First-principles data

PBEsol ΔSCF on r²SCAN+rVV10 geometries predicts that an Al atom (in C2H6Al; bonded to 2 C, and to F of the surface) of reacted AlMe3 (split into C2H6AlF (with F from the slab, with no bond to the surface) and CH3 (on Si)) on β-Si3N4(0001) with 6.0 F and 6.0 NH per nm² (coverage 0.67 per nm²) (remark: its lab check passed, but had no case like this; its calibration, in a metal, may not carry over; other products may be lower) has an Al 2p3/2 core-electron binding energy (CEBE) from the adsorbate-free substrate's vacuum level on a scale anchored to one measured line of 79.62 eV. HSE06 ΔSCF on r²SCAN+rVV10 geometries gives a surface Al atom (bonded to 3 O, and to N of the adsorbate; 0.4 Å above the adsorbate-free surface's top heavy atom; one of 2 alike) beside the adsorbed product of the step Hf(NEtMe)4 → Hf(NEtMe)3* + NEtMe* on bare alpha-Al2O3 (0001) (θ = 0.73 nm⁻²) (remark: its lab check passed, but had no case like this; its calibration, in a metal, may not carry over; the product may have lower forms) an Al 2p3/2 core-electron binding energy (CEBE) from the adsorbate-free substrate's vacuum level on a scale anchored to one measured line of 78.06 eV. RPBE ΔSCF on r²SCAN+rVV10 geometries gives a surface Al atom (bonded to 6 Ni and 2 Al, and to F and N of the adsorbate; 0.3 Å above the adsorbate-free surface's top heavy atom) beside reacted NF3 (split into N (on Al and Ni) and 3 × F (on Al)) on bare, unpassivated (110) NiAl (θ = 1.08 nm⁻²) (remark: its lab check passed, but had no case like this; its calibration, in a metal, may not carry over; other products may be lower) an Al 2p3/2 binding energy (referenced to the Fermi level, calibrated to one measured line) of 73.15 eV. r²SCAN ΔSCF on r²SCAN+rVV10 geometries predicts that a surface Al atom (bonded to 6 Ru and 3 Al, and to F of the adsorbate; level with the adsorbate-free surface's top heavy atom; one of 3 alike) beside reacted SF4 (split into FS (on Ru), F (on Al) and 2 × F (on Al and Ru)) on bare, unpassivated (110) RuAl (θ = 1.00 nm⁻²) (remark: its lab check passed, but had no case like this; its calibration, in a metal, may not carry over; other products may be lower) has an Al 2p3/2 binding energy (referenced to the Fermi level, calibrated to one measured line) of 72.61 eV. HSE06 ΔSCF on r²SCAN+rVV10 geometries predicts that an Al atom (in C4H10AlO; bonded to O and C, and to 2 O of the surface) of the adsorbed product of the step O-H* + AlMe2(OiPr) → O-AlMe(OiPr)* + CH4 on α-cristobalite SiO2(101) with 4.9 single silanols per nm² (coverage 0.61 per nm²) (remark: its lab check passed, but had no case like this; its calibration, in a metal, may not carry over; the product may have lower forms) has an Al 2p3/2 core-electron binding energy (CEBE) from the adsorbate-free substrate's vacuum level on a scale anchored to one measured line of 79.42 eV. r²SCAN ΔSCF on r²SCAN+rVV10 geometries gives a surface Al atom (bonded to 3 N, and to C of the adsorbate; 0.2 Å above the adsorbate-free surface's top heavy atom) beside reacted SiHMe3 (split into C2H7Si (on Al and N) and CH3 (on Al)) on bare AlN(10-10) (coverage 1.08 per nm²) (remark: its lab check passed, but had no case like this; its calibration, in a metal, may not carry over; other products may be lower) an Al 2p3/2 core-electron binding energy (CEBE) from the adsorbate-free substrate's vacuum level on a scale anchored to one measured line of 77.91 eV. HSE06 ΔSCF on r²SCAN+rVV10 geometries predicts that an Al atom (bonded to 4 C; one of 2 alike) of gaseous trimethylaluminium dimer (Al2Me6) (isolated molecule) (remark: its lab check passed, but lacked some of these elements; its calibration, in a metal, may not carry over) has an Al 2p3/2 binding energy (referenced to the vacuum level, calibrated to one measured line) of 78.91 eV. PBEsol ΔSCF on r²SCAN+rVV10 geometries predicts that an Al atom (bonded to 2 C and Cl, and to O of the surface) of intact adsorbed AlMe2Cl on 0.5 ML O(3-fold hollow)/Mo(110)-(2×1) (θ = 0.89 nm⁻²) (remark: its lab check passed, but had no case like this; its calibration, in a metal, may not carry over; at best metastable, as a reacted form is lower) has an Al 2p3/2 binding energy (referenced to the Fermi level, calibrated to one measured line) of 73.31 eV. PBEsol ΔSCF on r²SCAN+rVV10 geometries predicts that an Al atom (bonded to O and 2 C) of gaseous isopropoxodimethylaluminium (AlMe2(OiPr)) (free gas-phase molecule) (remark: its lab check passed, but lacked some of these elements; its calibration, in a metal, may not carry over) has an Al 2p3/2 binding energy (referenced to the vacuum level, calibrated to one measured line) of 79.37 eV. PBEsol ΔSCF on r²SCAN+rVV10 geometries gives an Al atom (in AlCl2; bonded to 2 Cl, and to Si of the surface) of the adsorbed product of the step Si-H* + AlCl3 → Si-AlCl2* + HCl on H-terminated Si(100)-(2×1) (one H per dimer atom) (θ = 0.85 nm⁻²) (remark: its lab check passed, but had no case like this; its calibration, in a metal, may not carry over; the product may have lower forms) an Al 2p3/2 core-electron binding energy (CEBE) from the adsorbate-free substrate's vacuum level on a scale anchored to one measured line of 79.19 eV. PBEsol ΔSCF on r²SCAN+rVV10 geometries predicts that a surface Al atom (bonded to 6 Al, and to N of the adsorbate; 0.5 Å above the adsorbate-free surface's top heavy atom) beside the adsorbed product of the step Hf(NMe2)4 → Hf(NMe2)3* + NMe2* on bare Al(111) (coverage 0.91 per nm²) (remark: its lab check passed, but had no case like this; the product may have lower forms) has an Al 2p3/2 binding energy (referenced to the Fermi level, calibrated to one measured line) of 73.03 eV and a ΔBE(Al 2p3/2) vs. the substrate peak of 0.39 eV. PBEsol ΔSCF on r²SCAN+rVV10 geometries predicts that an Al atom (bonded to 2 C and Cl, and to O of the surface) of intact adsorbed AlMe2Cl on hydroxylated monoclinic HfO2(-111) surface (2.3 terminal OH/nm², 2.3 bridging OH/nm²) (θ = 0.76 nm⁻²) (remark: its lab check passed, but had no case like this; its calibration, in a metal, may not carry over) has an Al 2p3/2 core-electron binding energy (CEBE) from the adsorbate-free substrate's vacuum level on a scale anchored to one measured line of 77.99 eV. RPBE ΔSCF on r²SCAN+rVV10 geometries predicts that an Al atom (in CH3Al; bonded to C, and to 3 Ir of the surface) of reacted AlHMe2 (split into CH3Al (on Ir), H (on Ir) and CH3 (on Ir)) on uncovered (111) face of iridium (θ = 0.98 nm⁻²) (remark: its lab check passed, but had no case like this; its calibration, in a metal, may not carry over; other products may be lower) has an Al 2p3/2 binding energy (referenced to the Fermi level, calibrated to one measured line) of 72.41 eV. r²SCAN ΔSCF on r²SCAN+rVV10 geometries gives an Al atom (bonded to 3 Cl, and to 3 Ru of the surface) of intact adsorbed AlCl3 on bare Ru(0001) (coverage 0.99 per nm²) (remark: its lab check passed, but had no case like this; its calibration, in a metal, may not carry over; at best metastable, as a reacted form is lower) an Al 2p3/2 binding energy (referenced to the Fermi level, calibrated to one measured line) of 73.56 eV. PBEsol ΔSCF on r²SCAN+rVV10 geometries predicts that an Al atom (bonded to 3 C, and to 3 Rh of the surface) of intact adsorbed AlMe3 on uncovered (111) face of rhodium (θ = 1.01 nm⁻²) (remark: its lab check passed, but had no case like this; its calibration, in a metal, may not carry over) has an Al 2p3/2 binding energy (referenced to the Fermi level, calibrated to one measured line) of 72.68 eV. r²SCAN ΔSCF on r²SCAN+rVV10 geometries predicts that an Al atom (bonded to 3 C, and to N of the surface) of intact adsorbed AlEt3 on bare, unpassivated (100) TiN (θ = 0.86 nm⁻²) (remark: its lab check passed, but had no case like this; its calibration, in a metal, may not carry over; the hole is probably overscreened in this small cell) has an Al 2p3/2 binding energy (referenced to the Fermi level, calibrated to one measured line) of 73.43 eV.